Calculations on Re replacing Si in MoSi2 (molybdenum disilicide) (I4/mmm, No. 139) with r2SCAN meta-GGA (remark: not checked against measurements) yield a formation energy relative to that of Re's most stable site (extreme Mo-rich limit, where a native defect costs no energy) of 0.22 eV, a formation energy relative to that of Re's most stable site (extreme Si-rich limit, where a native defect costs no energy) of 9.08 eV and a formation energy relative to that of Re's most stable site (chemical potentials midway between their two extremes) of 4.65 eV.
Calculations on the gas-phase reaction Nb(NtBu)(OiPr)3 → Nb(NtBu)(OH)(OiPr)2 + propene with PBE0-D3(BJ) yield a magnitude of the transition state's imaginary frequency of 1622 cm-1, a C-H distance in the transition state (breaking bond) of 1.272 Å, a O-C distance in the transition state (breaking bond) of 2.085 Å and a O-H distance in the transition state (forming bond) of 1.413 Å.
With r²SCAN+rVV10, we obtain for Ca-Si co-doped wurtzite AlN with 8.33% Ca and 8.33% Si on the cation sites (biaxially strained (-3%) (0001) film, single Al40Ca4Si4N48 SQS, coherent polarization reversal through the layered hexagonal phase) a mean travel of the anions relative to the cations of 1.303 Å and an effective charge of an anion over its travel of -2.91 e.
Calculations on monoclinic (P21/c) ZrO2 with Sc on 6.25% of the cation sites and compensating vacancies on 1.56% of the O sites (stress-free, one quasi-random Zr30Sc2O63 cell) with HSE06 hybrid DFT (remark: not checked against measurements) yield a mean optical permittivity of 4.46.
Calculations on gaseous SiMe3(NCO) (name: (isocyanato)trimethylsilane) with binary-encounter-Bethe (BEB) theory on Hartree-Fock orbitals with an ωB97M-V threshold (remark: not checked against measurements) yield a total electron-impact ionization cross section at 12 eV of 0.354 Å², a total electron-impact ionization cross section at 15 eV of 1.28 Å², a total electron-impact ionization cross section at 20 eV of 4.55 Å², a total electron-impact ionization cross section at 30 eV of 9.73 Å², a total electron-impact ionization cross section at 50 eV of 14.3 Å² and a total electron-impact ionization cross section at 70 eV of 15.4 Å².
With RPBE + Boltzmann transport with electron-phonon scattering, we obtain for Ba2N (dibarium nitride) (R-3m, No. 166) (remark: the same calculation in r2SCAN missed its lab check on Hall coefficients for a constant mean free path; without dispersion, so weakly bound layers or chains may lie too far apart; so anisotropic that a polycrystal's value can lie far from the mean) an ordinary weak-field Hall coefficient at 295 K (negative if electron-like) (field along a) of -40.5 ×10⁻¹⁰ m³/C, an ordinary weak-field Hall coefficient at 295 K (negative if electron-like) (field along c) of -13.1 ×10⁻¹⁰ m³/C, an ordinary weak-field Hall coefficient at 295 K (negative if electron-like) (averaged over directions) of -31.4 ×10⁻¹⁰ m³/C and a phonon-limited Hall mobility at 295 K (from the means over directions) of 40 cm²/(V s).
Calculations on Si on Mo's site in a stack of amorphous Al2O3 between Mo(110) electrodes (outermost electrode layer at interface 1, site coordinated by 3 Al + 10 Mo, 8.9×10¹³ cm⁻²) with HSE06 hybrid DFT (remark: one site in one model; includes a wider rearrangement of the stack; only its sign was checked against measurements) yield a shift of the electron barrier (positive if the effective work function rises) of -0.46 eV.
With transition-state theory on rev-vdW-DF2//r²SCAN+rVV10, we obtain for the reaction SiHCl2* → SiCl2* + H* (decomposition of an adsorbed fragment; the group's H moves to a surface Si atom that is three or more bonds from its site, and its Si atom bonds to a surface Ge atom that is two bonds from its site) at the two atoms of one dimer (Si-SiHCl2 and Si-H) on otherwise clean Si0.5Ge0.5(001)-(2×1) strained to the Si lattice constant (−2.0%) (2.36 nm² supercell) (remark: r2SCAN+rVV10 missed its lab check on barriers; a lower path may exist; one random arrangement of the alloy; the reference surface relaxed to a lower form) a log10 of the rate constant of crossing the barrier in s⁻¹ (400 °C) of -0.2, a log10 of the rate constant of crossing the barrier in s⁻¹ (600 °C) of 2.7, a log10 of the rate constant of crossing the barrier in s⁻¹ (800 °C) of 4.6 and a log10 of the rate constant of crossing the barrier in s⁻¹ (1000 °C) of 5.9.
Calculations on the etch step (*O)SiF3 + HF(g) + HF(g) → *OH + HF(g) + SiF4(g) (HF breaking the last Si-O back bond, with a second HF as the proton's relay; once the site has reacted with 2 HF) on amorphous SiO2 with an OH coverage of 4.1 nm⁻² (bonded neighbors of one Si in the initial state: F (1.57 Å), F (1.57 Å), F (1.57 Å), O (1.59 Å), lateral cell area 1.45 nm²) with ωB97M-V//r²SCAN+rVV10 (remark: not checked against measurements; one patch of a glass that a learned potential made; one site of one small amorphous model; the surface is metastable, as it has a lower form) yield a co-adsorption energy of both molecules before reaction (negative if bound) of -1.21 eV, a reaction energy (from the separated reactants to the separated products) of -0.04 eV, a reaction energy (from the separated reactants to the separated products, at the best site found) of -0.11 eV, a reaction energy (from the separated reactants to the adsorbed products, before desorption) of -0.70 eV and a desorption energy of both gaseous products of 0.67 eV.
With PW6B95-D3(BJ)//ωB97X-D3(BJ), we obtain for the reactant complex of the gas-phase reaction Hf(CH3O)3Cp + HOSiH2OSiH2OH → Hf(OSiH2OSiH2OH)(CH3O)3 + CpH (singlet; path: direct proton transfer from the second OH; second reactant: a molecular model of a pair of neighbouring silanols; surface modeled: silica) (remark: not checked against measurements) an enthalpy at 298 K relative to the separated reactants of -79.8 kJ/mol.
Calculations on an interstitial Cu atom in c-boron nitride (1×10²⁰ cm⁻³ of defects in the -1 charge state, neglecting phonon-carrier scattering) with PBEsol (partly with r²SCAN force constants) + T-matrix and Boltzmann transport (remark: the same calculation in r2SCAN missed its lab check on dopants that give free carriers; the defect's scattering is probably a little low; from a small supercell, whose images affect the defect strongly) yield a mean phonon-defect scattering rate from the force-constant change alone (3 THz) of 0.52 ns⁻¹, a mean phonon-defect scattering rate from the force-constant change alone (4 THz) of 1.9 ns⁻¹, a mean phonon-defect scattering rate from the force-constant change alone (6 THz) of 15 ns⁻¹, a mean phonon-defect scattering rate from the force-constant change alone (8 THz) of 150 ns⁻¹, a mean phonon-defect scattering rate from the force-constant change alone (12 THz) of 210 ns⁻¹ and a mean phonon-defect scattering rate from the force-constant change alone (16 THz) of 190 ns⁻¹.
Calculations on the reaction Zn(C2H5)(hfac)* → Zn(C2H5)* + hfac* on Ir(111) (hfac: hexafluoroacetylacetonate) with r²SCAN+rVV10//rev-vdW-DF2 (remark: this method puts whole depositions too far uphill) yield a reaction energy (each species adsorbed separately) of 0.42 eV.
Calculations on the saddle point for H migration into the Si-terminated (011) surface of PtSi (axes b < a < c, 1.3 H atoms/nm², between its most stable site up to 2.37 Å deep and that 2.37 to 4.73 Å deep) with rev-vdW-DF2 yield a height of H above the clean surface's top atoms of -4.42 Å, a distance from H to the nearest Pt of 1.75 Å, a distance from H to the nearest Si of 1.76 Å and a Bader charge of H of -0.25 e.
With PBEsol with a finer k-mesh on r²SCAN+rVV10 geometries, we obtain for a shorted capacitor of polar (Pca21) Hf0.5Zr0.5O2 (111) between Rh(111) electrodes (6 cation planes thick, ordered alloy, fcc Rh strained to fit the film, abrupt single-domain model, polarization counted from cubic fluorite, polarized from bottom to top, with one O vacancy just above cation plane 1 from the bottom (by its place in the cubic fluorite), on a site that is fourfold in the bulk, one per 45 Å², neutral cell) (remark: not checked against measurements) a vacancy formation energy (relative to O2 at 0 K, uncorrected) of 3.80 eV.
Calculations on the reaction F* + HfCl4 → Cl* + HfFCl3 on F/NH-terminated amorphous Si3N4 (4.3 F nm⁻², 4.3 NH nm⁻²) (surface cell area 1.16 nm²) with r²SCAN+rVV10 (remark: one patch of a glass that a learned potential made; the slab has a lower form) yield a Bader charge of the reacting Si atom at the transition state of 3.14 e, a Bader charge of the reacting F atom at the transition state of -0.85 e, a Bader charge of the reacting Hf atom at the transition state of 2.50 e and a Bader charge of the reacting Cl atom at the transition state of -0.67 e.
With r²SCAN+rVV10, we obtain for a C atom (bonded to 3 H and C; one of 2 alike) of intact adsorbed iPrOH on adsorbate-free Ge(100) with buckled Ge-Ge dimers in a p(2×2) arrangement (0.78 nm⁻² coverage) a bond length C-H of 1.09 Å, a bond length C-C of 1.51 Å and a height above the adsorbate-free surface's top heavy atom of 1.9 Å.
Calculations on the (553) surface of NiSi2 (fluorite structure, unreconstructed, terrace ending in a whole Si-Ni-Si layer, vicinal to (111), third lowest-energy edge termination in PBEsol at midway chemical potentials, whose least coordinated atom is Si with 4 neighbours, with 1 more Si atom per period than the crystal and its terraces would have) with r²SCAN+rVV10 on rescaled PBEsol geometries (remark: not checked against measurements) yield a surface energy (chemical potentials midway between the pure elements' limits) of 1.60 J/m².
Calculations on the reaction NH* → H* + N* on Mo(321) with rev-vdW-DF2 yield a N-H distance in the transition state (breaking bond) of 1.43 Å, a magnitude of the transition state's imaginary frequency (rigid slab) of 1338 cm-1, a net Bader charge on the adsorbate in the transition state of -1.19 e and a zero-point correction to the forward barrier of -0.16 eV.
Calculations on an added Zn atom in a-InGaZnO4 (charge state q = +2, arithmetic mean over cells) with HSE06 on r²SCAN geometries (remark: not checked against measurements; a learned potential made the glass; a lower path may be missing) yield a barrier to migrate 10 Å from its lowest site of 2.01 eV.
Calculations on S at the coincidence interface of Ir(111) with Al-terminated α-Al2O3(0001) (one solute atom per 0.77 nm², matched at 3:1 surface cells, rotated by 30°, Al2O3 strained by -1.1% and -1.1%) with GGA-PBEsol (remark: the same calculation in r2SCAN missed its lab check; an idealized interface, with no sites tried inside the Al2O3; the cell's two interfaces act on each other across the thin layer) yield a Rice-Wang change in the work of separation per solute atom (negative if embrittling) (solute on the Ir fracture surface) of -3.28 eV.
With TASK on r²SCAN+rVV10 geometries, we obtain for a shorted capacitor of tetragonal (P4mm) BaTiO3 (001) between Pt(001) electrodes (17 cation planes thick, ending in TiO2, at -3% biaxial strain, fcc Pt strained to fit the film, abrupt single-domain model) (remark: the same calculation in r2SCAN+rVV10 missed its lab check; a band edge is near the Fermi level in r2SCAN+rVV10, so carriers may spill into the film; includes any change in the interface's bonding) a change in the electron barrier on polarization switching (pointing away from the electrode minus toward it) of 0.68 eV.
Calculations on the reaction [C4H9S]* + Ru(EtCp)2 → EtCp* + [C4H9S]Ru(EtCp) (Ru(EtCp)2 = bis(ethylcyclopentadienyl)ruthenium) at a full inhibitor layer of butanethiol (bound by BuSH + OH* → C4H9S* + H2O; 3.1 per nm²) on amorphous Ta2O5 with 4.7 OH/nm² (10 Pa gas pressure, 1.27 nm² cell) with transition-state theory on r²SCAN+rVV10 (remark: not checked against measurements; from a constrained structure, not a true saddle; one patch of a glass that a learned potential made; the slab has a lower form; with estimated vibrations) yield a log10 of the prefactor of the reaction from the adsorbed state in s⁻¹ (250 °C) of 12.0 and a log10 of the rate constant of the reaction from the adsorbed state in s⁻¹ (250 °C) of -16.9.
Calculations on a surface Ga atom (bonded to 4 O; 1.6 Å below the surface's top heavy atom; one of 4 alike) of hydroxylated β-Ga2O3(010), with 5.8 terminal OH and 5.8 bridging OH per nm² with HSE06 ΔSCF on r²SCAN+rVV10 geometries (remark: its lab check passed, but had no case like this; its calibration, in a metal, may not carry over) yield a core-level Ga 2p3/2 binding energy (from the vacuum level, calibrated to one measured line) of 1122.65 eV.
Calculations on the gas-phase protolysis MoOCl4 + HN(CH3)2 → MoO(N(CH3)2)Cl3 + HCl with ωB97M-V//ωB97X-D3(BJ) (remark: this method missed its lab check on transition metals' reaction enthalpies) yield a reaction enthalpy at 298 K of -49.3 kJ/mol, a Gibbs energy of reaction at 100 °C and 1 bar of -45.2 kJ/mol, a Gibbs energy of reaction at 200 °C and 1 bar of -43.7 kJ/mol, a Gibbs energy of reaction at 300 °C and 1 bar of -42.3 kJ/mol and a Gibbs energy of reaction at 400 °C and 1 bar of -40.9 kJ/mol.